chalcopyrite MgSiAs2 (I-42d)
functional: PET-OMAD-S (machine-learned potential)
shear modulus (Hill average): 23.35 GPa
Young's modulus (Hill average): 61.98 GPa
elastic constant C11: 89.63 GPa
elastic constant C12: 44.64 GPa
elastic constant C13: 52.69 GPa
elastic constant C33: 64.40 GPa

cubic Ge6SiO8 (F-43m)
functional: DFT-PBEsol
shear modulus (Hill average): 22.97 GPa
Young's modulus (Hill average): 58.06 GPa
elastic constant C11: 61.01 GPa
elastic constant C12: 30.94 GPa
elastic constant C44: 30.51 GPa

tetragonal Al2BaS4 (I422)
functional: DFT-PBEsol
shear modulus (Hill average): 21.20 GPa
Young's modulus (Hill average): 53.30 GPa
elastic constant C11: 59.13 GPa
elastic constant C12: 18.86 GPa
elastic constant C13: 19.12 GPa

orthorhombic Ga4HgZnAg2Pr2 (C222)
functional: PET-OMat-S (machine-learned potential)
shear modulus (Hill average): 32.40 GPa
Young's modulus (Hill average): 84.53 GPa
Poisson's ratio (Hill average): 0.304
longitudinal speed of sound in a polycrystal: 3.744 km/s
transverse speed of sound in a polycrystal: 1.985 km/s
elastic Debye temperature: 239.2 K

monoclinic CaICl (C2/m)
functional: rVV10
shear modulus (Hill average): 6.94 GPa
Young's modulus (Hill average): 18.40 GPa
highest zone-centre vibration of the computed cell: 255.5 cm⁻¹
energy of mixing from CaI2 and CaCl2 in the R-3m structure: 8.912 meV/atom
Poisson's ratio (Hill average): 0.325

tetragonal Ga4P2AsSb (I-4)
functional: GFN1-xTB (tight binding)
shear modulus (Hill average): 31.69 GPa
Young's modulus (Hill average): 81.40 GPa
elastic constant C11: 92.16 GPa
elastic constant C12: 47.70 GPa
elastic constant C13: 48.66 GPa
elastic constant C33: 91.71 GPa

orthorhombic Mg4HgSe4Te (Imm2)
functional: DFT-PBEsol
shear modulus (Hill average): 13.78 GPa
Young's modulus (Hill average): 37.53 GPa
Poisson's ratio (Hill average): 0.362
longitudinal speed of sound in a polycrystal: 3.807 km/s
transverse speed of sound in a polycrystal: 1.770 km/s

ZrVNb2N4 (Pmm2)
functional: MACE-MPA-0 (machine-learned potential)
shear modulus (Hill average): 135.9 GPa
Young's modulus (Hill average): 346.5 GPa
Poisson's ratio (Hill average): 0.275
longitudinal speed of sound in a polycrystal: 7.669 km/s
transverse speed of sound in a polycrystal: 4.272 km/s
elastic Debye temperature: 642.6 K

tetragonal TiNbN (P4/nmm)
functional: SevenNet-l3i5 (machine-learned potential)
shear modulus (Hill average): 68.34 GPa
Young's modulus (Hill average): 182.3 GPa
elastic constant C11: 286.6 GPa
elastic constant C12: 192.7 GPa
elastic constant C13: 120.8 GPa
elastic constant C33: 238.5 GPa

triclinic Al2MgCa2Se6 (P1)
functional: PET-OMat-S (machine-learned potential)
shear modulus (Hill average): 10.74 GPa
Young's modulus (Hill average): 28.32 GPa
highest zone-centre vibration of the computed cell: 376.1 cm⁻¹
Poisson's ratio (Hill average): 0.318
longitudinal speed of sound in a polycrystal: 3.595 km/s
transverse speed of sound in a polycrystal: 1.856 km/s

rhombohedral Pb2RuNaO6 (R3)
functional: hybrid DFT (HSE06)
remark: doubtful: it relaxed to a cell whose proportions differ from the given one's by over 8%
shear modulus (Hill average): 35.12 GPa
Young's modulus (Hill average): 91.00 GPa
elastic constant C11: 174.5 GPa
elastic constant C12: 92.11 GPa
elastic constant C13: 38.22 GPa
elastic constant C33: 73.50 GPa

rhombohedral Sn5S4Te (R-3m)
functional: PET-OMat-S (machine-learned potential)
shear modulus (Hill average): 23.55 GPa
Young's modulus (Hill average): 61.43 GPa
elastic constant C11: 83.54 GPa
elastic constant C12: 32.16 GPa
elastic constant C13: 43.37 GPa
elastic constant C33: 66.25 GPa

monoclinic Ru2W5MoC2N2 (C2)
functional: PET-OMat-S (machine-learned potential)
shear modulus (Hill average): 129.1 GPa
Young's modulus (Hill average): 339.1 GPa
highest zone-centre vibration of the computed cell: 745.1 cm⁻¹
energy of mixing from Mo3RuCN and W3RuCN in the Imm2 structure: 0.528 meV/atom
Poisson's ratio (Hill average): 0.314
longitudinal speed of sound in a polycrystal: 5.792 km/s

tetragonal Cd2GeSiAs4 (I-4)
functional: DFT-PBEsol
shear modulus (Hill average): 30.55 GPa
Young's modulus (Hill average): 79.04 GPa
elastic constant C11: 94.66 GPa
elastic constant C12: 49.06 GPa
elastic constant C13: 51.14 GPa

orthorhombic AuSr2Si (Amm2)
functional: MACE-MPA-0 (machine-learned potential)
shear modulus (Hill average): 19.09 GPa
Young's modulus (Hill average): 49.16 GPa
Poisson's ratio (Hill average): 0.288
longitudinal speed of sound in a polycrystal: 3.379 km/s
transverse speed of sound in a polycrystal: 1.844 km/s
elastic Debye temperature: 197.9 K

tetragonal CuAg2SbSe4 (I-4)
functional: PET-MAD-S 1.6 (machine-learned potential)
shear modulus (Hill average): 12.09 GPa
Young's modulus (Hill average): 33.64 GPa
elastic constant C11: 62.85 GPa
elastic constant C12: 48.65 GPa
elastic constant C13: 45.95 GPa
elastic constant C33: 57.85 GPa

Ca2AuP (R3m)
functional: DFT-PBEsol
shear modulus (Hill average): 19.02 GPa
Young's modulus (Hill average): 49.60 GPa
elastic constant C11: 70.32 GPa
elastic constant C12: 32.22 GPa
elastic constant C13: 28.97 GPa

SnPbTe2 (P4/mmm)
functional: PET-OMAD-S (machine-learned potential)
shear modulus (Hill average): 21.03 GPa
Young's modulus (Hill average): 54.22 GPa
highest zone-centre vibration of the computed cell: 83.18 cm⁻¹
energy of mixing from PbTe and SnTe in the Fm-3m structure: 4.980 meV/atom
Poisson's ratio (Hill average): 0.289
longitudinal speed of sound in a polycrystal: 3.082 km/s

triclinic AuN2Te (P-1)
functional: optB88-vdW
shear modulus (Hill average): 4.21 GPa
Young's modulus (Hill average): 11.18 GPa
Poisson's ratio (Hill average): 0.327

half-Heusler TiRhSb (F-43m)
functional: PET-OMAD-S (machine-learned potential)
shear modulus (Hill average): 51.67 GPa
Young's modulus (Hill average): 137.5 GPa
elastic constant C11: 198.3 GPa
elastic constant C12: 104.0 GPa
elastic constant C44: 54.92 GPa
Poisson's ratio (Hill average): 0.331

rhombohedral YKSSe (R3m)
functional: PET-OMAD-S+D3(BJ) (machine-learned potential)
shear modulus (Hill average): 30.30 GPa
Young's modulus (Hill average): 74.79 GPa
elastic constant C11: 91.14 GPa
elastic constant C12: 23.17 GPa
elastic constant C13: 29.36 GPa
elastic constant C33: 76.30 GPa

orthorhombic ZnHg3Se2Te2 (Amm2)
functional: Stillinger-Weber (force field)
shear modulus (Hill average): 17.77 GPa
Young's modulus (Hill average): 47.68 GPa
Poisson's ratio (Hill average): 0.342
longitudinal speed of sound in a polycrystal: 3.110 km/s
transverse speed of sound in a polycrystal: 1.526 km/s
elastic Debye temperature: 165.3 K

tetragonal PtRu2Sc3 (P4/mmm)
functional: SevenNet-0 (machine-learned potential)
shear modulus (Hill average): 32.22 GPa
Young's modulus (Hill average): 90.44 GPa
elastic constant C11: 214.5 GPa
elastic constant C12: 131.2 GPa
elastic constant C13: 129.1 GPa
elastic constant C33: 198.6 GPa

trigonal Al3NiTi2 (P3m1)
functional: PET-OMat-S (machine-learned potential)
shear modulus (Hill average): 37.84 GPa
Young's modulus (Hill average): 100.7 GPa
elastic constant C11: 137.4 GPa
elastic constant C12: 76.56 GPa
elastic constant C13: 64.97 GPa
elastic constant C33: 218.9 GPa